Calculated properties

Calculations on triclinic S4Se2Zr3 [P-1, no. 2] with LDA yield a theoretical smallest valence-to-conduction band gap at the same k-point of 1.077 eV.